Calculated properties

HSE06@PBE gives W2Mo2SSe7 (Cm) a computed E_gap of 1.2 eV.